Simulation summary

DLPNO-CCSD(T)/CBS//B3LYP-D4 plus ωB97M-V/SMD solvation with no outer waters and a literature proton hydration energy gives [Ga(C3H4N2)(H2O)5]³⁺(aq) ⇌ [Ga(C3H4N2)(OH)(H2O)4]²⁺(aq) + H⁺(aq) (ligand, in any protonation state: pyrazole) (remark: the same calculation in ωB97M-V/SMD missed its lab check; the method's mean absolute error on like measurements is 4.4 log units) a pKa at 25 °C of -3.6.